[r2SCAN+rVV10] La4IrTeS2 (P2/m): Ir-site Vzz = -44.9 ×10²¹ V/m², η of the EFG at Ir = 0.19, size of the Ir NMR quadrupolar coupling CQ = 886 MHz, highest nuclear quadrupole resonance frequency of iridium = 446 MHz
[r2SCAN + SOC] InNa3Cl6 (P-31c, No. 163), electrons as charge carriers: thermoelectric power at 300 K and a carrier density of 1e+21 cm⁻³ = -16 μV K⁻¹
[r2SCAN] HgZr4P6O24 (R-3, No. 148): Hg-site Vzz = -15.6 ×10²¹ V/m², η of the EFG at Hg = 0.00, size of the Hg NMR quadrupolar coupling CQ = 146 MHz, highest nuclear quadrupole resonance frequency of mercury = 73.1 MHz
[r2SCAN + SOC] CaSr2Se3 (P-3m1, No. 164), hole transport: thermoelectric power at 600 K and a carrier density of 1e+21 cm⁻³ = 69 μV K⁻¹
[r2SCAN + SOC] Rh5Mn (Amm2, No. 38): m_orb(Mn) for M ∥ [021] = 0.027 Bohr magnetons, orbital magnetic moment of manganese with spins along [0 1 −0.08] = 0.031 Bohr magnetons
[r2SCAN+rVV10] UCs2S2Cl2 (I4/mmm, No. 139): net magnetization = 0.00 μ_B/atom
[r2SCAN] SnCuIrMg (F-43m, No. 216): first (lowest) plasmon energy = 16.90 eV
[r2SCAN] CaGeS3O12 (R3c, No. 161), at 300 K: single-grain lattice thermal conductivity κl (a axis, 100 nm grain) = 1.5 W/(m K), b-axis lattice thermal conductivity of a single 100 nm grain = 1.5 W/(m K), lattice contribution to the thermal conductivity along c within one grain of size 100 nm = 1.8 W/(m K)
[r2SCAN with HSE06 band edges] ordered W0.5Mo0.5O3 (Amm2, No. 38), Mo-site Nb, in the growth that favours it most: charge-state +2 formation energy (EF at the VB maximum) = -0.54 eV, charge-state -1 formation energy (EF at the VB maximum) = 2.66 eV
[r2SCAN + SOC] Rh5NiCr2 (I4/mmm, No. 139): MCA constant = 0.77 MJ/m³, magnetocrystalline energy = 0.17 meV per magnetic atom, μ₀H_K = 7.3 T, magnetic hardness parameter = 3.70, upper limit of the energy product = 14 kJ/m³
[r2SCAN + SOC] PtRh3Co (Cmcm, No. 63): MCA constant = 1.11 MJ/m³, magnetocrystalline energy = 0.47 meV per magnetic atom
[r2SCAN] NaAu(SO4)2 (P21/c): Au-site Vzz = -8.72 ×10²¹ V/m², η of the EFG at Au = 0.61
[HSE06 + SOC] PbCa3 (Pm-3m, No. 221): ni at 300 K = 8.4e+19 cm^-3, ni at 900 K = 2e+20 cm^-3
[r2SCAN + SOC] AlCo3Sc2 (R-3m, No. 166): orbital magnetic moment of scandium with spins along the a axis = -0.006 Bohr magnetons
[r2SCAN+rVV10] AuBiTl2Cl6 (P1, No. 1): size of the Au NMR quadrupolar coupling CQ = 453 MHz, highest nuclear quadrupole resonance frequency of gold = 228 MHz
[GW (G0W0@HSE06)] Ag2HgSnSeS3 (Cm): calculated band gap = 1.18 eV
[r2SCAN + SOC] Al2Rh2CoCrTi2 (P-4m2, No. 115): Cr orbital moment for magnetization along the c axis = 0.005 Bohr magnetons, orbital magnetic moment of chromium with spins along the a axis = 0.003 Bohr magnetons
[r2SCAN+rVV10] 1L BiOCl/Bi(01-12): interface distance d = 3.337 Å, change in E_vac after adding the 2D layer = 0.252 eV
[r2SCAN with HSE06 band edges] Bi14Mo5O36 (C2), Nb on Mo's site, site 4c at 0.16 0.52 0.9, in the growth that favours it most (remark: further charges may be stable): charge-state -1 formation energy (EF at the VB maximum) = 2.00 eV
[r2SCAN + SOC] Mn2FeSe4 (C2/m): orbital moment μL of Mn for b-axis magnetisation = 0.022 Bohr magnetons, orbital moment μL of Fe for b-axis magnetisation = 0.075 Bohr magnetons, m_orb(Mn) for M ∥ [2 0 −1] = 0.022 Bohr magnetons, m_orb(Fe) for M ∥ [2 0 −1] = 0.087 Bohr magnetons
[r2SCAN] InIrTb4 (F-43m, No. 216): Ir-site Vzz = 28.5 ×10²¹ V/m², η of the EFG at Ir = 0.00, size of the Ir NMR quadrupolar coupling CQ = 562 MHz, highest nuclear quadrupole resonance frequency of iridium = 281 MHz
[r2SCAN + SOC] V5Ga (Cmmm): MCA constant = 0.017 MJ/m³, magnetocrystalline energy = 0.0021 meV per magnetic atom
[r2SCAN+rVV10] I41md NbAs(001) on Fm-3m NbN(100) (remark: the work of separation and contact potential missed their lab checks): separation work = 1.28 J/m²
[r2SCAN+U] MnSeO4·H2O (C2/c), at 300 K: lattice thermal conductivity = 2.4 W/(m K), lattice contribution to thermal conductivity in the isotopically pure limit = 2.4 W/(m K), lattice thermal conductivity at a grain size of 100 nm = 2.1 W/(m K), thermal diffusivity of the lattice = 1.1 mm²/s, anharmonic phonon line width in % of frequency (heat-capacity-weighted average) = 3.3